1. iridium monosilicide (IrSi) in Pnma, no. 62, Nb diffusing by the vacancy mechanism, Ir-substitutional, in a pair with V_Ir, axes chosen so that c > a > b: RPBE on r2SCAN geometries (remark: not checked against measurements; an upper bound; activation energies built on it missed their lab check) E_m along [010] 2.81 eV, upper bound on E_m for in-plane migration in (001) 3.20 eV, upper bound on the migration barrier for three-dimensional diffusion 3.20 eV, peak energy of the highest impurity–vacancy exchange step, measured from the most strongly bound impurity–vacancy pair 2.64 eV
2. TiSi2 in Cmcm, W migration by the interstitial mechanism, axes a < c < b: DFT (r2SCAN) (remark: not checked against measurements) E_m along [100] 2.16 eV, E_m in the (010) plane 2.25 eV, upper bound on the migration barrier for three-dimensional diffusion 3.46 eV, solution energy at the highest saddle point, relative to bulk W 6.51 eV
3. VN in P-6m2, Ga migration by the interstitial mechanism: optB86b-vdW on r2SCAN geometries (remark: not checked against measurements) activation energy for migration in three dimensions 1.75 eV, solution energy at the highest saddle point, relative to bulk Ga 12.37 eV
4. elemental silver (Ag) in Fm-3m, no. 225, Mo–vacancy pair moving on the Ag sublattice, path: the lowest for long-range travel: DFT (r2SCAN) E_mig 0.81 eV
5. diffusion of the pair of substitutional P and a vacancy on Ni sites along the Σ9 (221)[1-10] symmetric tilt grain boundary in CsCl-type NiAl: DFT (PBEsol) (remark: not checked against measurements; a lower path may exist) activation energy for migration along [1-10] 2.12 eV
6. Mo2C in Pbcn, Cr migration by the interstitial mechanism, axes a < c < b: optB86b-vdW on r2SCAN geometries (remark: not checked against measurements) E_m along [001] 0.93 eV, activation energy for migration in three dimensions 1.35 eV, solution energy at the highest saddle point, relative to bulk Cr 4.98 eV
7. RuTi in Pm-3m, no. 221, Hf diffusing by the vacancy mechanism, substitutional on the Ti site, paired with V_Ti: optB86b-vdW on r2SCAN geometries (remark: not checked against measurements; activation energies built on it missed their lab check) activation energy for migration in three dimensions 2.70 eV, peak energy of the highest impurity–vacancy exchange step, measured from the most strongly bound impurity–vacancy pair 2.70 eV
8. hexagonal lanthana, migration of the Br interstitial, path: the lowest for long-range travel within one plane, charge +1: hybrid DFT (HSE06) (remark: not checked against measurements) E_mig 2.70 eV, migration volume ΔV_m = ∂E_m/∂P -4.7 Å³, slope of migration energy vs. tensile biaxial strain in the (001) plane 52 meV/%, lowest (signed) strain coefficient of the migration energy among orientations, under uniaxial tension along [100] -83 meV/%, highest change in migration barrier per unit tensile strain over all orientations, uniaxial stress along [100] 105 meV/%
9. zirconium orthosilicate (ZrSiO4) in I41/amd, no. 141, migration of the N interstitial, path: the lowest for long-range travel, charge -3: DFT (r2SCAN) (remark: not checked against measurements) E_mig 1.61 eV
10. NiSi2 in Fm-3m, Be migration by the vacancy mechanism, on Si's site, paired with a vacancy of Si: PBEsol on r2SCAN geometries (remark: not checked against measurements; an upper bound; activation energies built on it missed their lab check) activation energy for migration in three dimensions 1.41 eV, peak energy of the highest impurity–vacancy exchange step, measured from the most strongly bound impurity–vacancy pair 1.34 eV
11. anatase TiO2 in I41/amd, N migration by the interstitial mechanism, path: the lowest for long-range travel within one plane, charge -1: DFT (r2SCAN) (remark: not checked against measurements) E_mig 2.04 eV, migration volume ΔV_m = ∂E_m/∂P -0.4 Å³, slope of migration energy vs. tensile biaxial strain in the (001) plane 23 meV/%, lowest (signed) strain coefficient of the migration energy among orientations, under uniaxial tension along [100] -21 meV/%, highest change in migration barrier per unit tensile strain over all orientations, uniaxial stress along [100] 39 meV/%
12. platinum dialuminide (PtAl2) in Fm-3m, no. 225, Sn diffusing by the vacancy mechanism, substitutional on the Al site, paired with V_Al: optB86b-vdW on r2SCAN geometries (remark: not checked against measurements; activation energies built on it missed their lab check) activation energy for migration in three dimensions 0.96 eV, peak energy of the highest impurity–vacancy exchange step, measured from the most strongly bound impurity–vacancy pair 0.96 eV
13. zirconium diboride (ZrB2) in P6/mmm, no. 191, migration of the Fe interstitial: PBEsol on r2SCAN geometries (remark: not checked against measurements) E_m in the (001) plane 1.05 eV, activation energy for migration in three dimensions 1.54 eV, energy of the true interstitial relative to the lowest-energy configuration, in which it occupies a host site 0.47 eV, direct interstitial hopping barrier (no intermediate substitutional configuration) 0.58 eV
14. niobium monocarbide (NbC) in Fm-3m, no. 225, Pd diffusing by the vacancy mechanism, substitutional on the C site, paired with V_C: PBEsol on r2SCAN geometries (remark: not checked against measurements; the ideal crystal is unstable in this method; activation energies built on it missed their lab check) activation energy for migration in three dimensions 3.00 eV, peak energy of the highest impurity–vacancy exchange step, measured from the most strongly bound impurity–vacancy pair 2.56 eV
15. MoP in P-6m2, Ca migration by the vacancy mechanism, on Mo's site, paired with a vacancy of Mo: PBEsol on r2SCAN geometries (remark: not checked against measurements; a structure wasn't relaxed in its final electronic state; activation energies built on it missed their lab check) E_m in the (001) plane 4.11 eV, upper bound on the migration barrier for three-dimensional diffusion 5.70 eV, peak energy of the highest impurity–vacancy exchange step, measured from the most strongly bound impurity–vacancy pair 1.41 eV
16. vanadium aluminum carbide (V2AlC) in P63/mmc, no. 194, migration of the Rh interstitial: DFT (r2SCAN) (remark: not checked against measurements) E_m in the (001) plane 0.26 eV, solution energy at the highest saddle point, relative to bulk Rh 2.32 eV
17. Ti2AlN in P63/mmc, no. 194, Nb diffusing by the vacancy mechanism, substitutional on the Al site, paired with V_Al: RPBE on r2SCAN geometries (remark: not checked against measurements; activation energies built on it missed their lab check) E_m in the (001) plane 0.85 eV, peak energy of the highest impurity–vacancy exchange step, measured from the most strongly bound impurity–vacancy pair 0.74 eV
18. Ru2Al3 in I4/mmm, no. 139, La diffusing by the vacancy mechanism, substitutional on the Al site, paired with V_Al: RPBE on r2SCAN geometries (remark: not checked against measurements; activation energies built on it missed their lab check) E_m in the (001) plane 2.36 eV, upper bound on the migration barrier for three-dimensional diffusion 4.14 eV, peak energy of the highest impurity–vacancy exchange step, measured from the most strongly bound impurity–vacancy pair 2.36 eV
19. niobium mononitride (NbN) in P-6m2, no. 187, Os diffusing by the vacancy mechanism, substitutional on the N site, paired with V_N: RPBE on r2SCAN geometries (remark: not checked against measurements; activation energies built on it missed their lab check) E_m in the (001) plane 3.04 eV, upper bound on the migration barrier for three-dimensional diffusion 4.04 eV, peak energy of the highest impurity–vacancy exchange step, measured from the most strongly bound impurity–vacancy pair 2.12 eV
20. diffusion of the pair of substitutional Cl and a vacancy on Si sites along the (103)[010] symmetric tilt grain boundary in C11b WSi2: DFT (r2SCAN) (remark: not checked against measurements) activation energy for migration along [010] 2.70 eV, activation energy for migration along [-301] 3.13 eV, lowest activation energy for migration along the boundary minus that in the bulk 1.14 eV, migration barrier in the easiest direction minus the bulk's, plus the segregation energy -0.50 eV
21. rhombohedral LaAlO3 in R-3c, P migration by the interstitial mechanism, path: the lowest for long-range travel, charge -1: DD-r2SCAN (remark: depends on the cell's size; not checked against measurements) E_mig 1.36 eV
22. diffusion of the pair of substitutional Ru and a vacancy on Al sites along the Σ3 (112)[1-10] symmetric tilt grain boundary in CsCl-type IrAl: DFT (PBEsol) (remark: not checked against measurements; the defect's lowest form includes an antisite, and might come apart; a path might leave an antisite behind; not relaxed in its magnetic state; may depend on the cell's width) activation energy for migration along [11-1] 3.58 eV, lowest activation energy for migration along the boundary minus that in the bulk -1.37 eV, migration barrier in the easiest direction minus the bulk's, plus the segregation energy -1.92 eV
23. cubic boron arsenide in F-43m, no. 216, migration of the Br interstitial, path: the lowest for long-range travel, charge +1: hybrid DFT (HSE06) (remark: an unconfirmed saddle; not checked against measurements) E_mig 1.17 eV, migration volume ΔV_m = ∂E_m/∂P 1.0 Å³, minimum ∂E_m/∂ε_biax over orientations, (001) plane, tensile strain positive -126 meV/%, rate of change of the diffusion barrier with equibiaxial tensile strain in the (001) plane, highest value over orientations 211 meV/%, lowest (signed) strain coefficient of the migration energy among orientations, under uniaxial tension along [110] -62 meV/%, highest change in migration barrier per unit tensile strain over all orientations, uniaxial stress along [110] 108 meV/%
24. zirconium disilicide (ZrSi2) in Cmcm, no. 63, migration of the Mn interstitial, c < a < b setting: DFT (r2SCAN) (remark: not checked against measurements) E_m in the (010) plane 3.46 eV, upper bound on the migration barrier for three-dimensional diffusion 5.61 eV, solution energy at the highest saddle point, relative to bulk Mn 3.20 eV